Calculated properties

DFT-r2SCAN gives BaMo₃Se₃ [P6₃/m] a calculated density of 6.91 g/cm^3, a formation energy with respect to competing phases of 61 meV/atom, a cohesive energy of 4.77 eV atom⁻¹ and a total DOS at the Fermi energy of 0.35 per eV per atom.

DFT-r2SCAN predicts that ZrNbO₄F [P222₁] has a calculated density of 4.75 g/cm^3, a formation energy with respect to competing phases of 37 meV/atom and a cohesive energy of 6.82 eV atom⁻¹.

DFT-r2SCAN gives Na3InO3 [P-1] a calculated density of 3.62 g/cm^3, a formation energy with respect to competing phases of 57 meV/atom and a cohesive energy of 3.62 eV atom⁻¹.

r2SCAN+U+rVV10 gives Cs3MnCl5 [I4/mcm] a calculated density of 3.44 g/cm^3 and a formation energy with respect to competing phases of 18 meV/atom. Experimentally, it has a density of 3.35 g/cm³ (Cs3CoCl5 type, directly measured).

DFT-r2SCAN gives Y₂Zn₁₆In [R3m] a calculated density of 7.36 g/cm^3, a formation energy with respect to competing phases of 11 meV/atom, a cohesive energy of 2.07 eV atom⁻¹ and a total DOS at the Fermi energy of 0.18 per eV per atom.

r2SCAN+rVV10 gives TaRu4Ga3 [I4/mmm] a calculated density of 11.89 g/cm^3, a formation energy with respect to competing phases of -9 meV/atom, a cohesive energy of 6.05 eV atom⁻¹ and a total DOS at the Fermi energy of 0.46 per eV per atom.

r2SCAN+rVV10 gives Bi9In27Te18F [I-4m2] (no spin) a calculated density of 7.50 g/cm^3, a cohesive energy of 2.86 eV atom⁻¹ and a total DOS at the Fermi energy of 0.291 per eV per atom.

r2SCAN+rVV10 predicts that ScIn₂S₄ [Imma] has a calculated density of 4.15 g/cm^3, a formation energy with respect to competing phases of 83 meV/atom, a cohesive energy of 4.29 eV atom⁻¹ and a total DOS at the Fermi energy of 0.39 per eV per atom.

DFT-r2SCAN gives Ca₄Ta₆O₁₉ [I23] a calculated density of 6.49 g/cm^3, a formation energy with respect to competing phases of 117 meV/atom and a cohesive energy of 6.98 eV atom⁻¹.

DFT-r2SCAN gives TiNb₅C₆ [C2/m] a calculated density of 7.30 g/cm^3, a formation energy with respect to competing phases of -1 meV/atom, a cohesive energy of 7.59 eV atom⁻¹ and a total DOS at the Fermi energy of 0.35 per eV per atom.

DFT-r2SCAN predicts that Mg₂GeO₄ [Imma] has a calculated density of 4.29 g/cm^3 and a cohesive energy of 5.23 eV atom⁻¹. In experiments on Mg2GeO4 (orthorhombic, Pnma), the density is 4.02 g/cm³.

DFT-r2SCAN gives Mn5Co6Si [Immm] a calculated density of 8.06 g/cm^3, a formation energy with respect to competing phases of 49 meV/atom, a cohesive energy of 4.34 eV atom⁻¹ and a total DOS at the Fermi energy of 0.49 per eV per atom.

r2SCAN+rVV10 predicts that ScAuAl [P6̄2c] has a calculated density of 8.17 g/cm^3, a formation energy with respect to competing phases of -92 meV/atom, a cohesive energy of 4.72 eV atom⁻¹ and a total DOS at the Fermi energy of 0.40 per eV per atom.

DFT-r2SCAN gives MgHf₃N₄ [R3̄m] a calculated density of 11.22 g/cm^3, a formation energy with respect to competing phases of 52 meV/atom, a cohesive energy of 6.77 eV atom⁻¹ and a total DOS at the Fermi energy of 0.20 per eV per atom.

DFT-r2SCAN gives LaPt₃ [Pm3̄m] a calculated density of 16.08 g/cm^3, a cohesive energy of 6.12 eV atom⁻¹ and a total DOS at the Fermi energy of 0.583 per eV per atom.

DFT-r2SCAN predicts that BaSiO₃ [P2₁/c] has a calculated density of 4.59 g/cm^3, a formation energy with respect to competing phases of 25 meV/atom and a cohesive energy of 6.26 eV atom⁻¹. When BaSiO3 (monoclinic) is measured, the density is 4.4 g/cm³.

r2SCAN+rVV10 predicts that KBaBiWO6 [F-43m] has a calculated density of 7.28 g/cm^3 and a cohesive energy of 5.43 eV atom⁻¹.

DFT-r2SCAN gives Cu₈RhB₈C₃₁N₃₂ [P1] a calculated density of 2.02 g/cm^3, a formation energy with respect to competing phases of 532 meV/atom and a cohesive energy of 5.69 eV atom⁻¹.

r2SCAN+rVV10 predicts that Ag₃BiTe₄ [I4̄2m] has a calculated density of 6.51 g/cm^3, a formation energy with respect to competing phases of 135 meV/atom, a cohesive energy of 2.75 eV atom⁻¹ and a total DOS at the Fermi energy of 0.46 per eV per atom.

DFT-r2SCAN predicts that TaW2Si6 [C222] has a calculated density of 9.68 g/cm^3, a formation energy with respect to competing phases of 55 meV/atom, a cohesive energy of 6.07 eV atom⁻¹ and a total DOS at the Fermi energy of 0.21 per eV per atom.

DFT-r2SCAN predicts that Sr₂Cd₃Ga [Cm] has a calculated density of 5.84 g/cm^3, a formation energy with respect to competing phases of 15 meV/atom, a cohesive energy of 2.03 eV atom⁻¹ and a total DOS at the Fermi energy of 0.44 per eV per atom.

DFT-r2SCAN predicts that RuGa₂ [Fddd] has a calculated density of 9.51 g/cm^3, a formation energy with respect to competing phases of -66 meV/atom and a cohesive energy of 4.43 eV atom⁻¹.

r2SCAN+rVV10 predicts that Sc₂BiSe [P6₃/mmc] has a calculated density of 6.74 g/cm^3, a formation energy with respect to competing phases of 24 meV/atom, a cohesive energy of 4.76 eV atom⁻¹ and a total DOS at the Fermi energy of 0.63 per eV per atom.

rev-vdW-DF2 gives CdI2-type SiS2 [P-3m1] a calculated density of 2.80 g/cm^3 and a formation energy with respect to competing phases of 59 meV/atom. Measurements on SiS2 (orthorhombic, Ibam) find a density of 2.02 g/cm³.

r2SCAN+rVV10 predicts that NaCl-type CeP has a calculated density of 5.55 g/cm^3, a formation energy with respect to competing phases of -272 meV/atom, a cohesive energy of 5.68 eV atom⁻¹ and a total DOS at the Fermi energy of 1.22 per eV per atom. As measured, it has a density of 5.56 g/cm³ (X-ray).

DFT-r2SCAN gives Mg₂AsN₃ [Cmc2₁] a calculated density of 3.83 g/cm^3, a formation energy with respect to competing phases of -139 meV/atom and a cohesive energy of 4.10 eV atom⁻¹.

r2SCAN+rVV10 predicts that HfTeS [P3̄m1] has a calculated density of 7.05 g/cm^3 and a cohesive energy of 5.46 eV atom⁻¹.

r2SCAN+rVV10 predicts that SrZnSe2 [P-4m2] has a calculated density of 4.22 g/cm^3, a formation energy with respect to competing phases of 327 meV/atom and a cohesive energy of 3.54 eV atom⁻¹.

r2SCAN+rVV10 gives zircon-type HoVO₄ a calculated density of 5.96 g/cm^3 and a formation energy with respect to competing phases of -188 meV/atom.

r2SCAN+rVV10 gives Na₃SnSb₃ [Cm] a calculated density of 4.28 g/cm^3, a formation energy with respect to competing phases of 16 meV/atom, a cohesive energy of 2.54 eV atom⁻¹ and a total DOS at the Fermi energy of 0.09 per eV per atom.

DFT-r2SCAN predicts that Cu₂Ga₂Te₃S [C2] has a calculated density of 5.68 g/cm^3, a formation energy with respect to competing phases of 31 meV/atom and a cohesive energy of 3.31 eV atom⁻¹.

r2SCAN+rVV10 predicts that Hf₄C₃N [R3̄m] has a calculated density of 12.98 g/cm^3, a formation energy with respect to competing phases of 9 meV/atom, a cohesive energy of 8.22 eV atom⁻¹ and a total DOS at the Fermi energy of 0.14 per eV per atom.